We ran DFT (r2SCAN) on monoclinic ZrTiAs2O (space group C2/m) and found that its lowest ω_opt(Γ) (< 0 if imaginary) is 81.70 cm-1.
We ran GFN1-xTB (tight binding) on B3NP2 (space group Imm2) (+1.2% uniaxial strain along [001]) and found that its energy relative to the unstrained structure is 1.468 meV/atom and its σ (uniaxial, tension positive) is 4.041 GPa.
We ran hybrid DFT (HSE06) on orthorhombic Ti2Pb (space group Cmcm) (remark: doubtful: it relaxed to a cell whose proportions differ from the given one's by over 8%) and found that its Debye temperature Θ_D from the average sound velocity is 249.8 K.
We ran DFT-PBEsol on monoclinic AgCuGa2TeS3 (space group Cm) and found that its polycrystalline transverse sound velocity is 2.218 km/s and its Debye temperature Θ_D from the average sound velocity is 266.9 K.